LDA run on monoclinic KO3Cl in P21/m, (0 1 0) facet, 5.6 Å thin film finished: E_surf = 0.30 J/m^2
PW91 run on C49-TiSi2, (0 0 1) facet, 7.1 Å thin film finished: work function Φ = 4.48 eV [experiment: TiSi2 (Fddd): work function = 4 eV]
HSE03 run on Nb3VS4Se4, sheet (remark: doubtful) finished: net magnetization = 0.20 μB/atom
LDA run on Mg2SSe in R3m, (11-20) surface, 6.1 Å film finished: conduction band minimum below the vacuum level = 3.45 eV
LDA run on Mg4AlSb in R-3m, (11-20) facet, 9.4 Å thin film finished: work function Φ = 3.84 eV
HSE06@PBE run on Ta2O5 in Cmmm, (110) surface, 7.4 Å film finished: conduction band minimum below the vacuum level = 3.29 eV [experiment: Ta2O5 (phase not stated): electron affinity = 3.3 eV]
PBEsol run on rock-salt YSb in Fm-3m, (001) surface, 18.3 Å film finished: E_surf = 0.63 J/m^2
LDA run on GaAl4As5 in R3m, (11-20) surface, 6.1 Å film finished: ionization potential = 5.36 eV
PBE run on beta-quartz BeF2, Sb_{Be} defect, 1 in every 9 substituted (remark: doubtful: it includes the strain energy of another functional's geometry) finished: substitution energy E_sub = 5.40 eV
r2SCAN+rVV10 run on C15 ZrMo2, neutral Va_{Zr} defect, 24-atom supercell, Mo-rich conditions (remark: doubtful: it includes the strain energy of another functional's geometry) finished: defect formation energy = 5.60 eV
LDA run on LiAu3, thin (111)-oriented layer, approximately 9 Å thick, with Al on the outermost Au sites finished: DOS near E_F (about ±0.2 eV) = 0.371 states/eV per atom
LDA run on ordered GeTe0.25Se0.75 in R3m finished: G_VRH = 33.06 GPa, polycrystalline Young's modulus (Hill) = 81.15 GPa, elastic modulus C11 = 115.0 GPa, elastic modulus C12 = 27.78 GPa, elastic modulus C13 = 31.36 GPa, elastic modulus C33 = 57.61 GPa